DFT results

formula  space group  theory  remark  CBM effective mass [m_0]
PbSrSSe  R3m, No. 160  WC  -  0.22
GaAcBaO₄  I4mm, No. 107  AM05  -  0.52
ordered Mg₀.₅Hg₀.₅O  R3̄m, No. 166  TASK  -  0.56
MgBeSi2P4  I-4  GLLB-SC  -  0.39
BeMgSi₂As₄  I4̄, No. 82  BEEF-vdW  -  0.24
Li₂SrS₂  P3̄m1, No. 164  r2SCAN meta-GGA  -  0.65
HgPb₃Se₂Te₂  R3̄m, No. 166  r2SCAN meta-GGA  -  0.18
half-Heusler IrTiSb  F4̄3m, No. 216  WC  -  0.63
SnPb₅Te₆  C2/m, No. 12  r2SCAN meta-GGA  doubtful  0.15
MgCa₂Se₃  Immm, No. 71  WC  doubtful  0.41
AgMgKTe₂  I4̄m2, No. 119  TASK  -  0.26
NaMg4SbBi2  P4/mmm  HLE17  -  0.10
Zn₂SnCdTe₄  I4̄, No. 82  r2SCAN meta-GGA  -  0.23
Be₂BaAs₂  I4/mmm, No. 139  SCAN  -  0.50
PtZrGe  F4̄3m, No. 216  GGA-PBEsol  -  1.11
PbSr₃O₄  Pm3̄m, No. 221  r2SCAN meta-GGA  -  0.35
Ge₃S₅Te  P31m, No. 157  rSCAN  -  0.33
CsCa4As3  P4/mmm  GGA-PBEsol  -  0.35
Zn4SSeTe2  P-42m  r2SCAN meta-GGA  -  0.14
InSr₂KBr₆  R3, No. 146  GGA-PBEsol  -  0.91
CaMg2SeS2  Immm  DFT-LDA  doubtful  0.20
Zn₃BeAt₈  C2, No. 5  r²SCAN+D3(BJ)  -  0.46
Bi3SbTe4Br4  Cm  r²SCAN+D3(BJ)  -  0.51
TaZrLaO₆  P3̄1c, No. 163  GGA-PBEsol  -  1.75